DFT results

- Y<sub>2</sub>Pt<sub>3</sub>GaAl<sub>4</sub> [P-4m2, tetragonal]: DFT (r2SCAN) calculated band gap 0.00 eV
- Mg<sub>2</sub>FeRuGe<sub>2</sub> [Ibam, orthorhombic]: hybrid DFT (HSE06) calculated band gap 0.00 eV
- Pb<sub>4</sub>TiO<sub>6</sub> [Cc, monoclinic]: hybrid DFT (HSE06) calculated band gap 3.31 eV
- Ti<sub>8</sub>Ta [I4/mmm, tetragonal]: DFT (r2SCAN) calculated band gap 0.00 eV
- C3H6N4O [P21/c]: hybrid DFT (HSE06) calculated band gap 6.22 eV
- Tl<sub>3</sub>HoSb<sub>2</sub>Se<sub>6</sub> [C2/m, monoclinic]: hybrid DFT (HSE06) (remark: 4f levels left out) calculated band gap 1.07 eV
- ferric molybdate [Pbcn, orthorhombic]: hybrid DFT (HSE06) calculated band gap 3.91 eV
- Pb<sub>4</sub>VSb<sub>3</sub>O<sub>13</sub> [Cm, monoclinic]: hybrid DFT (HSE06) calculated band gap 0.94 eV
- Cu(PF<sub>6</sub>)F [Imma, orthorhombic]: hybrid DFT (HSE06) calculated band gap 5.08 eV
- CuH<sub>8</sub>C<sub>10</sub>O<sub>4</sub>F<sub>6</sub> [P-1, triclinic]: hybrid DFT (HSE06) calculated band gap 3.86 eV
- La<sub>5</sub>Co<sub>2</sub>Zn [I4/mcm, tetragonal]: DFT (r2SCAN) calculated band gap 0.00 eV
- sodium dichromate [P-1, triclinic]: hybrid DFT (HSE06) calculated band gap 4.03 eV
- C<sub>20</sub>H<sub>8</sub>O<sub>6</sub> [I4<sub>1</sub>md, tetragonal]: hybrid DFT (HSE06) calculated band gap 2.68 eV
- C<sub>14</sub>H<sub>14</sub>CdN<sub>4</sub>S<sub>2</sub> [P2<sub>1</sub>/c, monoclinic]: hybrid DFT (HSE06) calculated band gap 4.67 eV
- CaCrAs<sub>2</sub>O<sub>7</sub> [P2<sub>1</sub>/c, monoclinic]: hybrid DFT (HSE06) calculated band gap 2.72 eV
- Mg2SmH7 [No. 92]: hybrid DFT (HSE06) (remark: 4f levels left out) calculated band gap 3.27 eV